We ran HSE on monoclinic gallium oxide and found that its theoretical band gap is 4.2 eV. In the lab, it shows a band gap of 4.9 eV (bulk).
We ran HISS on the zirconium vanadium nitride ZrVN2 (Pmma) (with the lattice vectors of ZrTiN2) and found that its theoretical band gap is 0.0 eV.
We ran HSE on B2H2O3Sn (P31m) and found that its theoretical band gap is 3.6 eV.
When InAl2N3 (P-3m1) is calculated with HSE, the theoretical band gap is 3.8 eV.
When the barium scandium silver oxide Ba2ScAgO4 (P4/mmm) is calculated with mBJ, the theoretical band gap is 3.3 eV.
We ran HSEsol+SOC on the gallium tin sulfide Ga2SnS (I-42d) and found that its theoretical band gap is 0.9 eV.
When the lithium bismuth sulfide LiBiS2 (R-3m) (+1.5% (0001) biaxial strain) is calculated with HSE, the theoretical band gap is 2.0 eV.
We ran r2SCAN+D4 on MgCdSSe (P3m1) (at 1 GPa) and found that its theoretical band gap is 1.8 eV.
We ran HISS on Hf3S2SeTe3 (R3) and found that its theoretical band gap is 0.5 eV.
When Ni2PdO4 (Cmmm) is calculated with GAM (remark: not the ground state), the theoretical band gap is 0.0 eV.
We ran GW (G₀W₀@PBE) on the indium aluminum nitride InAlN2 (P-4m2) (under 3 GPa pressure) and found that its theoretical band gap is 2.2 eV. As measured, Al0.5In0.5N (alloy, wurtzite, P63mc) has an optical gap of 2.56 eV (film, sputtered on sapphire, degenerate n-type 10^20-10^21 cm-3, Burstein-Moss shifted).
When tetragonal silver indium selenide (under biaxial strain of +1.5% in the (110) plane, other dimensions fixed) is calculated with GGA-PBEsol, the theoretical band gap is 0.0 eV. Experimentally, unstrained AgInSe2 (I-42d) has a band gap of 1.18 eV.
When Hf2WGa3 (R-3m) is calculated with HSE, the theoretical band gap is 0.0 eV.
When HfNiGe (Pnma) (on the lattice of TiNiGe) is calculated with vdW-DF-cx, the theoretical band gap is 0.0 eV.
We ran MS1 on Cd5Se2Te3 (R3m) and found that its theoretical band gap is 0.5 eV. When CdSe0.4Te0.6 (alloy) is measured, the band gap is 1.32 eV (minimum of gap versus composition).
When the cesium lead thallium chloride CsPbTlCl6 (P312) (+1% (11-20) biaxial strain) is calculated with HISS, the theoretical band gap is 3.5 eV.
We ran HISS on calcium hexafluoroplumbate (Fm-3m) (under 6 GPa pressure) (remark: doubtful: the k-points may have missed a band edge, or a crossing of bands) and found that its theoretical band gap is 7.6 eV.
When HgSeTe2Zn2 (Imm2) is calculated with DD-RSH-CAM, the theoretical band gap is 1.5 eV.
When the V-Co-Al compound VCo3Al2 (P4/mmm) (+2.4% strain along [001], no Poisson relaxation) is calculated with HISS, the theoretical band gap is 0.0 eV.
When Al2InNP2 (Imm2) (under 8 GPa pressure) is calculated with vdW-DF3-opt2, the theoretical band gap is 1.1 eV.
We ran LDA on BrClI6Mg4 (Cm) and found that its theoretical band gap is 3.3 eV.
We ran HSE on RbCs2OCl (P4/mbm) and found that its theoretical band gap is 1.7 eV.
When the Sr-Al-Sn compound SrAlSn3 (I4mm) is calculated with HSE, the theoretical band gap is 0.0 eV.
We ran DD-RSH-CAM on zinc telluride (Pmmn) and found that its theoretical band gap is 2.5 eV. As measured, ZnTe (F-43m) has a band gap of 2.3 eV (300 K).